At the RPBE level, an elemental tin(0001) slab (P6_3/mmc) (23.0 Å film with H-terminated surfaces) (remark: doubtful) shows a density of states within about 0.2 eV of the Fermi energy of 0.023 states/eV per atom.
At the DFT (PBE) level, the (11-20) surface of CdZn4S5 (R3m) (7.7 Å film) shows an ionization energy of 6.1 eV.
At the DFT (PBEsol) level, LaZn2Pt3 (Cmmm) shows an average bond length from Pt to its 6 closest atoms of 2.671 Å.
At the DFT (PBEsol) level, a neutral V_Mg center (site 6 of 7) in LiMg14Sn intermetallic (Amm2) (32-atom simulation cell, with respect to the elemental phases) shows a ΔEf of 0.7 eV.
According to r2SCAN+D3(BJ), ordered W0.75Mo0.25S1.5Te0.5 (Pm) has an average bond length from S to its 3 closest atoms of 2.410 Å.
At the DFT (PBE) level, a CsCl-type AgLi(1 1 0) slab (17.6 Å thick) shows a work function of 3.4 eV.
According to DFT (PBEsol), the strontium neodymium chromium oxide SrNdCrO4 (I4mm) has a net magnetic moment μ of 0.9 μB/atom.
At the DFT (PBE) level, Pd2BaPSb (Cm) shows a density of states within about 0.4 eV of the Fermi energy of 0.425 states/eV per atom.
According to DFT (LDA), a (11-20) slab of rubidium lanthanum fluoride RbLaF4 (R-3m) (8.3 Å thick) has a surface energy σ of 0.5 J m⁻².
According to r2SCAN+D3(BJ), a sheet of Ga2SeS (P3m1) (4 layers) (remark: doubtful) has a calculated bandgap of 1.7 eV.
According to BLYP, Mo2C (Pbcn) has a density of states within about 0.4 eV of the Fermi energy of 0.590 states/eV per atom.
At the TPSS level, CdLi2SiGe2 (R3m) shows a density of states within about 0.4 eV of the Fermi energy of 0.223 states/eV per atom.
At the DFT (r2SCAN) level, ordered Hf0.5Zr0.5STe (Pm) (remark: doubtful: it includes the strain energy of another functional's geometry) shows a formation energy from the elements of -1.4 eV per atom.
At the DFT (r2SCAN) level, ordered Si0.5Ge0.5 (P-6m2) shows a calculated bandgap of 0.6 eV. As measured, Si0.5Ge0.5 (alloy, amorphous) has an optical gap of 1.45 eV (film, hydrogenated a-Si,Ge:H, about 50 at.% Ge, glow discharge, Tauc plot).
At the PBEsol+D3(BJ) level, phenacite-type trigermanium tetranitride (remark: doubtful: it includes the strain energy of another functional's geometry) shows a formation energy from the elements of -0.3 eV per atom. When Ge3N4 (phase not stated) is measured, the formation enthalpy is -61.9 kJ/mol (298 K).
According to DFT (LDA), a 2D sheet of 3R-molybdenum(IV) sulfide (N = 2 layers) has a cleaving energy of 0.2 J m⁻².
According to DFT (PBEsol), a neutral v_Si center (next to 3 Co and 1 Ni) in vanadium cobalt nickel silicide V2CoNiSi2 (R3m) (supercell of 24 atoms) has an average outward breathing displacement of the defect's nearest neighbours of 0.033 Å and a maximum host-atom displacement Δr_max of 0.067 Å.
At the r2SCAN+D3(BJ) level, Sn3SSe5 (P31m) shows a length of lattice vector a of 6.577 Å and a lattice constant c of 6.187 Å.
According to DFT (PBEsol), the (110) surface of MnFe2Ni3 (Pmmm) (6.1 Å film) has a net magnetic moment μ of 1.8 μB/atom.
At the DFT (r2SCAN) level, a Te_Br center in wurtzite silver monobromide (substituted fraction x = 1/24) shows a length of lattice vector a of 4.427 Å, a lattice constant c of 7.173 Å, a mean dopant–neighbour distance over the 4 closest atoms of 2.674 Å and a relative change in mean atomic volume of -0.066 %.
At the DFT (PBEsol) level, an Al2InN2As(11-20) slab (P3m1) (5.2 Å thick) shows an ionization energy of 4.8 eV.
At the DFT (PBE) level, Li4PdCdIn2 intermetallic (R3m) shows a density of states within about 0.4 eV of the Fermi energy of 0.342 states/eV per atom.
At the DFT (r2SCAN) level, an ordered In0.4Ga0.4Al0.2P(11-20) slab (R3m) (7.9 Å thick) (remark: doubtful: it includes the strain energy of another functional's geometry) shows a surface energy σ of 0.8 J m⁻².
At the PET-MAD-S 1.6+D3(BJ) (machine-learned potential) level, a 2D sheet of ordered Hf0.75Zr0.25S1.25Se0.75 (Pm) (1-layer-thick film) shows a cleaving energy of 0.3 J m⁻².
According to DFT (PBE), a (11-20) slab of yttrium aluminum nitride YAl3N4 (P3m1) (4.9 Å thick) has a CBM depth below vacuum of 2.7 eV.
According to DFT (PBEsol), Hf4Sn3 (P6/mmm) has a mass per unit volume of 11.81 g/cm³, a mean NN distance of 2.844 Å, a length of lattice vector a of 5.732 Å, a lattice constant c of 5.289 Å and an average bond length from Sn to its 12 closest atoms of 3.055 Å.
At the DFT (PBEsol) level, a neutral V_Cl center (next to 1 Cd and 2 Mg) in a sheet of ordered Mg0.5Cd0.5Cl2 (24-atom simulation cell, with respect to the elemental phases) shows a ΔEf of 3.6 eV.
At the PET-OMAD-S (machine-learned potential) level, an AuSbTe2(11-20) slab (R3m) (6.2 Å thick) shows a surface energy σ of 0.4 J m⁻².
According to DFT (PBE), the (110) surface of MgHgS2 (P4/mmm) (8.1 Å film) has a calculated bandgap of 0.0 eV.
According to DFT (PBEsol), an ordered Hf0.5Zr0.5N(1 1 0) slab (P4/mmm) (11.3 Å thick) has a mean NN distance of 2.218 Å, a film thickness t from the outermost nuclear positions of 9.246 Å and a closest atom–atom distance of 2.145 Å.
According to SCAN, an ordered Sc0.5Ga0.5N(10-10) slab (R-3m) (5.4 Å thick) (remark: doubtful: the cells may differ in a second way, such as a distortion that only some of them made, so their differences needn't come from the stated change) has a CBM depth below vacuum of 2.7 eV.
At the SevenNet-l3i5 (machine-learned potential) level, ordered Ga0.75Al0.25P (I-42m) shows a formation energy from the elements of -0.5 eV per atom.